First-principles data

Formula & Case & Method & Remark & E_form per adsorbate (average), coverage 3.4 nm⁻², gas-phase references CH4, H2O, NH3 and H2 [eV] \\
\hline
adlayer of dmap on Al/Cu-terminated η2-CuAl(001) (axes b < c < a) & 1.48 nm² cell, dmap: 1-dimethylamino-2-propoxide & RPBE//rev-vdW-DF2 & not checked against measurements; lies above a mixture of thinner and denser layers in rev-vdW-DF2 & 5.58 \\